With HSEsol, we obtain for Ca2ScRuO6 (No. 225) (remark: not the ground state) a lowest optical-branch frequency at the BZ center (negative for an imaginary mode) of -224.6 cm⁻¹.
With HISS, we obtain for LaPtBiO6 (P312) a lowest optical-branch frequency at the BZ center (negative for an imaginary mode) of 111.6 cm⁻¹.
Calculations on Ni6Cu2C (Fm-3m) with HSE06 yield a lowest optical-branch frequency at the BZ center (negative for an imaginary mode) of 127.1 cm⁻¹.
Calculations on Cs2SeI4 (No. 139) (ε_biax = +2.4% in the (001) plane, all other strains zero) with r²SCAN yield a lowest optical-branch frequency at the BZ center (negative for an imaginary mode) of 17.88 cm⁻¹, a mean high-frequency relative permittivity of 3.366 and a directionally averaged long-wavelength refractive index of 1.835.
Calculations on Al2B3N5 (No. 119) ((100) biaxial strain, ε = +1%) with GGA-PBEsol yield a lowest optical-branch frequency at the BZ center (negative for an imaginary mode) of 206.9 cm⁻¹.
Calculations on Pb2SnSTe2 (No. 156) (ε_biax = +1.6% in the (0001) plane, all other strains zero) with LDA yield a lowest optical-branch frequency at the BZ center (negative for an imaginary mode) of -42.41 cm⁻¹.
Calculations on K2AuI (No. 225) with GGA-PBEsol yield a lowest optical-branch frequency at the BZ center (negative for an imaginary mode) of 45.02 cm⁻¹, a mean high-frequency relative permittivity of 4.463, a directionally averaged long-wavelength refractive index of 2.112 and an optical anisotropy Δn (n_e − n_o) of 0.000.
Calculations on NbRh4Al5 (P4/mmm) with HSE06 yield a lowest optical-branch frequency at the BZ center (negative for an imaginary mode) of 79.22 cm⁻¹.
With PET-MAD-S 1.6 (machine-learned potential), we obtain for ZnAl2HfN4 (No. 121) a lowest optical-branch frequency at the BZ center (negative for an imaginary mode) of 177.7 cm⁻¹.
Calculations on Ni2As (No. 225) with AM05 yield a lowest optical-branch frequency at the BZ center (negative for an imaginary mode) of 206.3 cm⁻¹.
With GGA-PBEsol, we obtain for CuScS2 (No. 122) (+1.12% shear, axes [001] and [110]) a lowest optical-branch frequency at the BZ center (negative for an imaginary mode) of 57.08 cm⁻¹, a mean high-frequency relative permittivity of 8.682 and a directionally averaged long-wavelength refractive index of 2.946.
Calculations on Tl2H2I3Br (No. 42) ((001) biaxial strain, ε = +0.5%) with r²SCAN yield a lowest optical-branch frequency at the BZ center (negative for an imaginary mode) of 18.67 cm⁻¹.
Calculations on Ta3CN2 (No. 38) with PET-OMat-S (machine-learned potential) yield a lowest optical-branch frequency at the BZ center (negative for an imaginary mode) of 145.3 cm⁻¹.
With GGA-PBEsol, we obtain for In3Al2N4As (R3m) a lowest optical-branch frequency at the BZ center (negative for an imaginary mode) of 43.26 cm⁻¹.
Calculations on Mo4Si2CN (No. 164) with GGA-PBEsol yield a lowest optical-branch frequency at the BZ center (negative for an imaginary mode) of 77.58 cm⁻¹.
With rev-vdW-DF2, we obtain for NbTa2Mo (No. 225) a lowest optical-branch frequency at the BZ center (negative for an imaginary mode) of 150.5 cm⁻¹.
Calculations on ZrRuCu2 (No. 123) with PET-OMat-S (machine-learned potential) yield a lowest optical-branch frequency at the BZ center (negative for an imaginary mode) of 151.4 cm⁻¹.
With HSE06, we obtain for Ba2GaAl (No. 160) a lowest optical-branch frequency at the BZ center (negative for an imaginary mode) of 53.40 cm⁻¹.
With r²SCAN, we obtain for FeAl3 (No. 136) (in the unit cell of FeIn3) a lowest optical-branch frequency at the BZ center (negative for an imaginary mode) of 87.55 cm⁻¹.
With r²SCAN, we obtain for Ta2NbSi2C5 (P3m1) a lowest optical-branch frequency at the BZ center (negative for an imaginary mode) of 46.81 cm⁻¹.
With GGA-PBEsol, we obtain for InAl2NAs2 (No. 8) (at a pressure of 4 GPa) a lowest optical-branch frequency at the BZ center (negative for an imaginary mode) of 55.12 cm⁻¹.
With HSE06, we obtain for Sc6AlGaN2 (No. 225) a lowest optical-branch frequency at the BZ center (negative for an imaginary mode) of 112.9 cm⁻¹.
With PET-OMat-S (machine-learned potential), we obtain for hcp Co (under uniaxial strain of +2% in the [1-100] direction, other dimensions fixed) a lowest optical-branch frequency at the BZ center (negative for an imaginary mode) of 147.4 cm⁻¹.
Calculations on BaSrSn2N4 (No. 82) (under uniaxial strain of +1% in the [110] direction, other dimensions fixed) with r²SCAN yield a lowest optical-branch frequency at the BZ center (negative for an imaginary mode) of 102.4 cm⁻¹, a mean high-frequency relative permittivity of 6.096 and a directionally averaged long-wavelength refractive index of 2.469.